Simulation summary

Compound	Space group	Case	Method	Calculated smallest direct gap [eV]
Be2Cd3STe4	Imm2	at 4 GPa	HSEsol	1.884
Al1 Ga2 P1 Sb2	No. 119	with the lattice vectors of AlGa$_{2}$PAs$_{2}$	r2SCAN	0.654
calcium hexafluoroplumbate (CaPbF$_{6}$)	No. 225	under 8 GPa pressure	evGW0@PBEsol	8.500
Al2 As1 In1 P2	No. 8	with the lattice vectors of InAl$_{2}$P$_{2}$Sb	PBEsol	1.228